Computed values

Q: What does binary-encounter-Bethe (BEB) theory on G0W0 levels//ωB97X-D3(BJ) give for gaseous V(CF3)Cl3 (name: trichloro(trifluoromethyl)vanadium) (remark: not checked against measurements)?
A: The total electron-impact ionization cross section at 12 eV is 0.0652 Å², the total electron-impact ionization cross section at 15 eV is 1.45 Å², the total electron-impact ionization cross section at 20 eV is 5.09 Å², the total electron-impact ionization cross section at 30 eV is 10.8 Å², the total electron-impact ionization cross section at 50 eV is 16.0 Å² and the total electron-impact ionization cross section at 70 eV is 17.5 Å².